Simulation summary

Nb$_{2}$CSTe (P3m1, no. 156), freestanding sheet, 3-layer by r2SCAN+D3(BJ) → mean nearest-neighbor separation 2.407 Å, thickness d from the bottommost to the topmost atom 24.25 Å, mean interlayer distance 9.138 Å
Ti$_{3}$TaIn$_{2}$ (P4/mmm, no. 123), (110)-oriented surface, 4.6 Å thick film by r2SCAN meta-GGA → mean nearest-neighbor separation 2.757 Å, slab thickness d between the centres of the outermost atoms 2.548 Å, separation of the closest pair of atoms 2.701 Å
ordered In$_{0.5}$Al$_{0.5}$Sb (P$\bar{4}$m2, no. 115), (100)-oriented surface, 20.2 Å thick film by HSE06 hybrid DFT → mean nearest-neighbor separation 2.727 Å, slab thickness d between the centres of the outermost atoms 18.78 Å, separation of the closest pair of atoms 2.632 Å
Mo3Ru2Ni (P-6m2), (11-20) surface, 8.2 Å film by r2SCAN meta-GGA → mean nearest-neighbor separation 2.520 Å, slab thickness d between the centres of the outermost atoms 6.647 Å, separation of the closest pair of atoms 2.326 Å
La3PdZn, (110) film, about 10 Å thick (on the ordered crystal's own axes), with Ce for the outermost La by DFT (PBEsol) → mean nearest-neighbor separation 2.806 Å, thickness d from the bottommost to the topmost atom 7.910 Å, substituent–host nearest-neighbor distance in the film 2.785 Å
MoPt$_{2}$Si$_{2}$Ge, (010)-oriented slab, thickness: approx. 9 Å, indexing: ordered cell, substitution: Sn for outermost Si by DFT (PBEsol) → mean nearest-neighbor separation 2.481 Å, thickness d from the bottommost to the topmost atom 9.214 Å, substituent–host nearest-neighbor distance in the film 2.689 Å
AuPb$_{3}$ (I$\bar{4}$2m, no. 121), (100)-oriented surface, 9.0 Å thick film by DFT (PBEsol) → mean nearest-neighbor separation 2.938 Å, slab thickness d between the centres of the outermost atoms 7.604 Å, separation of the closest pair of atoms 2.861 Å
Fe$_{4}$CoAl (P4/mmm, no. 123), (110)-oriented surface, 7.9 Å thick film by r2SCAN meta-GGA → mean nearest-neighbor separation 2.414 Å, slab thickness d between the centres of the outermost atoms 6.990 Å, separation of the closest pair of atoms 2.363 Å
Sr$_{2}$PdAg (Fm$\bar{3}$m, no. 225), (110)-oriented surface, 10.6 Å thick film by r2SCAN meta-GGA → mean nearest-neighbor separation 3.076 Å, slab thickness d between the centres of the outermost atoms 8.404 Å, separation of the closest pair of atoms 2.993 Å
BaCoSi$_{2}$ (Pmmn, no. 59), (100)-oriented surface, 5.8 Å thick film by r2SCAN meta-GGA → mean nearest-neighbor separation 2.544 Å, slab thickness d between the centres of the outermost atoms 4.680 Å, separation of the closest pair of atoms 2.262 Å
beta-Ge$_{3}$N$_{4}$ (P6$_{3}$/m, no. 176), (10$\bar{1}$0)-oriented surface, 13.9 Å thick film by HSE06 hybrid DFT → mean nearest-neighbor separation 1.812 Å, slab thickness d between the centres of the outermost atoms 14.04 Å, separation of the closest pair of atoms 1.733 Å
TiFe$_{2}$Ga (Fm$\bar{3}$m, no. 225), (110)-oriented surface, 8.1 Å thick film by r2SCAN meta-GGA → mean nearest-neighbor separation 2.492 Å, slab thickness d between the centres of the outermost atoms 6.933 Å, separation of the closest pair of atoms 2.476 Å
ScIn$_{2}$N$_{3}$ (Immm, no. 71), (010)-oriented surface, 9.3 Å thick film by HSE06 hybrid DFT → mean nearest-neighbor separation 2.259 Å, slab thickness d between the centres of the outermost atoms 6.947 Å, separation of the closest pair of atoms 2.166 Å
Na2Li2CaBi2 (R-3m), (11-20) surface, 7.4 Å film by HSE06 hybrid DFT → mean nearest-neighbor separation 2.985 Å, slab thickness d between the centres of the outermost atoms 5.517 Å, separation of the closest pair of atoms 2.792 Å
HfNb$_{2}$MoC$_{4}$ (C2/m, no. 12), (010)-oriented surface, 6.3 Å thick film by r2SCAN meta-GGA → mean nearest-neighbor separation 2.085 Å, slab thickness d between the centres of the outermost atoms 4.735 Å, separation of the closest pair of atoms 2.016 Å
K2RuBr6 (C2/m), (110) surface, 11.7 Å film by HSE06 hybrid DFT → mean nearest-neighbor separation 2.679 Å, slab thickness d between the centres of the outermost atoms 9.098 Å, separation of the closest pair of atoms 2.444 Å